First-principles data

SiO₂ (amorphous, OH coverage 4.1 nm⁻²), reaction O-Si(NCO)3* + H2O → O-Si(NCO)2(OH)* + HNCO (co-reactant's ligand exchange; following O-H* + Si(NCO)4 → O-Si(NCO)3* + HNCO; the grafted Si is bonded to one O of the surface), 1.45 nm² cell by r2SCAN+rVV10 (remark: this method missed its lab check on barriers; a higher saddle may lie on the way; one patch of a glass that a learned potential made) -> activation barrier (from the adsorbed state) 0.80 eV, transition-state energy (relative to the separated reactants) 0.23 eV, reverse barrier (from the adsorbed products) 1.17 eV
bare a-Al₂O₃, etch step CCl4(g) → CCl3 (near the surface, with no covalent bond to it) + Cl (on 1 Al), with the surface's Al-O formed, where the CCl3 is held as a cation (CCl4 breaking its C-Cl bond), 1.11 nm² cell by RPBE//r2SCAN+rVV10 (remark: not checked against measurements; one patch of a glass that a learned potential made) -> activation barrier (from the adsorbed state) 0.43 eV, transition-state energy (relative to the separated reactants) 0.70 eV, reverse barrier -0.03 eV, overall barrier (largest rise from any state to a later one) 0.73 eV
fluorinated bixbyite In₂O₃(111), F areal density 3.4 × 10¹⁴ cm⁻², ligand transfer F* + HCl → Cl* + HF, which hands Cl to a top In atom (originally bonded to 3 O and 3 F), 1.78 nm² cell by rev-vdW-DF2//r2SCAN+rVV10 (remark: r2SCAN+rVV10 missed its lab check on barriers; a barrierless path may exist; the reagent may bind far more strongly at the surface's O) -> activation barrier (from the adsorbed state) 0.36 eV, overall barrier (largest rise from any state to a later one, desorption included) 0.91 eV
β-Si3N4(0001) with 6.0 NH2 and 6.0 NH per nm², reaction N-H* + SbCl3 → N-SbCl2* + HCl (first ligand exchange), 1.50 nm² cell by HSE06-D3(BJ)//r2SCAN+rVV10 (remark: r2SCAN+rVV10 missed its lab check on barriers; a higher saddle may lie on the way; no saddle was found) -> activation barrier (from the adsorbed state) 1.59 eV